Simulation summary

With HSE06, we obtain for the neutral point defect P_{Be} in Be1 P2 Sr2 (space group Cmc21) (30-atom cell, chemical potentials of the pure elements) (remark: doubtful: it includes the strain energy of another functional's geometry) a formation energy of 1.21 eV.

With r2SCAN, we obtain for the neutral point defect Va_{V} in Cr1 Mo1 V2 (space group P4/mmm) (32-atom cell, chemical potentials of the pure elements) a formation energy of 3.69 eV.

Calculations on the neutral point defect Vac_{Y} (next to 1 P, 2 Pt and 3 Se) in P1 Pt3 Se4 Y8 (space group R-3m) (32-atom cell, chemical potentials of the pure elements) with r2SCAN yield a formation energy of 2.96 eV.

Calculations on the neutral point defect Vac_{Nb} in Mo1 Nb6 Sn1 (space group Pm-3) (32-atom cell, chemical potentials of the pure elements) with r2SCAN+D3(BJ) yield a formation energy of 3.49 eV.

With LDA, we obtain for the neutral point defect Vac_{Si} (site 1 of 4) in ordered Si0.5Sn0.5 (space group P3m1) (Sn-rich limit, 32-atom supercell) a formation energy of 1.80 eV.

Calculations on the neutral point defect Vac_{Au} (site 2 of 2) in As1 Au1 Sr1 (space group P-6m2) (36-atom cell, chemical potentials of the pure elements) with r2SCAN yield a formation energy of 0.71 eV.

With r2SCAN, we obtain for the neutral point defect Nb_{Ta} (8-fold site) in ordered Ta1.5Nb0.5Mo (space group P4/mmm) (24-atom cell, chemical potentials of the pure elements) a formation energy of 0.12 eV.

With PBEsol, we obtain for a neutral Cl interstitial in Cs3MnCl5 (space group I4/mcm) (36-atom cell, from the pure elements) a formation energy of -0.55 eV.